With r2SCAN on r2SCAN+rVV10 geometries, we obtain for a surface W atom (bonded to 10 W, and to Al of the adsorbate; level with the adsorbate-free surface's top heavy atom; one of 2 alike) beside the adsorbed product of the step AlHMe2 → AlMe2* + H* on bare W(110) (coverage 0.88 per nm²) (remark: the product may have lower forms) a Q_Bader of W (ground state) of -0.41 e, a QTAIM charge of W in the presence of the core hole, including the hole's charge of -1.03 e and a highest minus lowest initial-state W 4f7/2 core-level shift (CLS) among like atoms of 0.14 eV. Calculations on tungsten diffusing interstitially in Mo3Si (Pm-3n, No. 223) with DFT (r2SCAN) yield a tungsten Bader net charge in the minimum-energy state of -0.14 e, a magnetic moment of the tungsten atom in the minimum-energy configuration of 0 μB, a ground-state relaxation volume of 26.6 Å³, a shortest W-Si distance in the lowest-energy state of 2.47 Å and a shortest W-Mo distance in the lowest-energy state of 2.70 Å. With r2SCAN on r2SCAN+rVV10 geometries, we obtain for a W atom (in C5O5W; bonded to 5 C, and to 3 Ru of the surface) of the adsorbed product of the step W(CO)6 → W(CO)5* + CO* on bare Ru(0001) (coverage 0.99 per nm²) (remark: the product may have lower forms) a Q_Bader of W (ground state) of 1.43 e, a QTAIM charge of W in the presence of the core hole, including the hole's charge of 1.03 e and a change in adsorbate Bader electron population from the ground state to the core-hole state (overestimates electron transfer) of 1.05. With r2SCAN on r2SCAN+rVV10 geometries, we obtain for a W atom (in F5W; bonded to 5 F, and to 2 O of the surface) of the adsorbed product of the step WF6 → WF5* + F* on pristine MgO (100) facet (coverage = 0.71/nm2) (remark: the product may have lower forms) a Q_Bader of W (ground state) of 3.23 e. With r2SCAN on r2SCAN+rVV10 geometries, we obtain for a W atom (bonded to 6 F, and to O of the surface) of intact adsorbed WF6 on clean m-ZrO2(-111) (coverage = 0.75/nm2) (remark: at best metastable, as a reacted form is lower; less sure, as electrons probably drifted into a level that the hole pulls down) a QTAIM charge of W in the presence of the core hole, including the hole's charge of 3.11 e and a change in adsorbate Bader electron population from the ground state to the core-hole state (overestimates electron transfer) of 0.64. Calculations on an extra W atom in hydrogenated amorphous silicon nitride (SiN:H) with 20% H (charge +3, mean over cells' lowest sites) with DFT (r2SCAN) (remark: the glass is a bond-switching model) yield a Bader effective charge of W, positive for electron loss of 1.94 e and a total magnetic moment of 1.5 μB. With r2SCAN on r2SCAN+rVV10 geometries, we obtain for a W atom (in F6W; bonded to 6 F, and to O of the surface) of reacted WF6 (split into F5W (on O and Zn) and F (on Zn)) on fluorinated ZnO(10-10) surface of wurtzite, 11.9 F per nm² (coverage = 0.75/nm2) (remark: the surface is metastable, as it has a lower form; other products may be lower) a Q_Bader of W (ground state) of 3.28 e. Calculations on vacancy-mediated tungsten diffusion in Ti2AlC (P6_3/mmc, No. 194) (starting from an W_Al–V_Al pair, whose minimum-energy arrangement puts W on the Ti sublattice) with DFT (r2SCAN) yield a Bader charge on W at the saddle point of -2.05 e, a μ(W) at the transition state of 0.4 μB, a saddle-point relaxation volume of -3.2 Å³, a d_min(W-Al) at the TS of 2.60 Å and a d_min(W-Ti) at the TS of 2.61 Å. With DFT (r2SCAN), we obtain for an extra W atom in phosphosilicate glass with one P to eight Si (charge 0, mean over cells) (remark: the glass is a bond-switching model) a W Bader charge, initial configuration of migration of 2.44 e, a net spin moment at the start of migration of 0.0 μB, a distance from W to its nearest atom at the start of migration of 1.70 Å and a strain energy of the glass in the initial state of migration of 15.20 eV.